First-principles data

LiAgRhF5 [C2/c] | r²SCAN + spin-orbit coupling | band gap E_g including spin-orbit coupling (r2SCAN) 1.73 eV